SrGe3S4 [Pm] by r2SCAN meta-GGA => √⟨u²⟩ per Cartesian component for Sr at 0 K 0.044 Å, √⟨u²⟩ per Cartesian component for Ge at 0 K 0.048 Å, √⟨u²⟩ per Cartesian component for S at 0 K 0.056 Å
Cu2EuNaF8 [I422] by r2SCAN meta-GGA => √⟨u²⟩ per Cartesian component for Na at 0 K 0.066 Å, √⟨u²⟩ per Cartesian component for Eu at 0 K 0.033 Å, √⟨u²⟩ per Cartesian component for Cu at 0 K 0.044 Å, √⟨u²⟩ per Cartesian component for F at 0 K 0.065 Å
InAgSeS [Cc] by r2SCAN+rVV10 => √⟨u²⟩ per Cartesian component for Ag at 0 K 0.058 Å, √⟨u²⟩ per Cartesian component for In at 0 K 0.044 Å, √⟨u²⟩ per Cartesian component for Se at 0 K 0.047 Å, √⟨u²⟩ per Cartesian component for S at 0 K 0.055 Å
CsH2AsO4 [Fdd2] by r2SCAN meta-GGA => √⟨u²⟩ per Cartesian component for Cs at 0 K 0.050 Å, √⟨u²⟩ per Cartesian component for H at 0 K 0.125 Å, √⟨u²⟩ per Cartesian component for As at 0 K 0.046 Å, √⟨u²⟩ per Cartesian component for O at 0 K 0.072 Å
SeO2 [P212121] by r2SCAN+rVV10 => √⟨u²⟩ per Cartesian component for Se at 0 K 0.042 Å, √⟨u²⟩ per Cartesian component for O at 0 K 0.067 Å
BaMo3B4O12 [C2] by r2SCAN+U => √⟨u²⟩ per Cartesian component for Ba at 0 K 0.037 Å, √⟨u²⟩ per Cartesian component for Mo at 0 K 0.032 Å, √⟨u²⟩ per Cartesian component for B at 0 K 0.052 Å, √⟨u²⟩ per Cartesian component for O at 0 K 0.058 Å
SnAu4P10 [R3m] by r2SCAN meta-GGA => √⟨u²⟩ per Cartesian component for Au at 0 K 0.042 Å, √⟨u²⟩ per Cartesian component for Sn at 0 K 0.042 Å, √⟨u²⟩ per Cartesian component for P at 0 K 0.047 Å
Ge2B2O5 [P1] by r2SCAN meta-GGA => √⟨u²⟩ per Cartesian component for Ge at 0 K 0.043 Å, √⟨u²⟩ per Cartesian component for B at 0 K 0.052 Å, √⟨u²⟩ per Cartesian component for O at 0 K 0.056 Å
NaAlW2O8 [C2/c] by r2SCAN meta-GGA => √⟨u²⟩ per Cartesian component for Na at 0 K 0.072 Å, √⟨u²⟩ per Cartesian component for Al at 0 K 0.045 Å, √⟨u²⟩ per Cartesian component for W at 0 K 0.031 Å, √⟨u²⟩ per Cartesian component for O at 0 K 0.062 Å
antiperovskite PdMn3N [Pm-3m] by r2SCAN meta-GGA => √⟨u²⟩ per Cartesian component for Mn at 0 K 0.043 Å, √⟨u²⟩ per Cartesian component for Pd at 0 K 0.038 Å, √⟨u²⟩ per Cartesian component for N at 0 K 0.053 Å
FeV3O8 [Cm] by r2SCAN+U => √⟨u²⟩ per Cartesian component for Fe at 0 K 0.039 Å, √⟨u²⟩ per Cartesian component for V at 0 K 0.037 Å, √⟨u²⟩ per Cartesian component for O at 0 K 0.057 Å
KNaTeO3·3H2O [P31c] by r2SCAN meta-GGA => √⟨u²⟩ per Cartesian component for K at 0 K 0.064 Å, √⟨u²⟩ per Cartesian component for Na at 0 K 0.068 Å, √⟨u²⟩ per Cartesian component for H at 0 K 0.134 Å, √⟨u²⟩ per Cartesian component for Te at 0 K 0.040 Å, √⟨u²⟩ per Cartesian component for O at 0 K 0.073 Å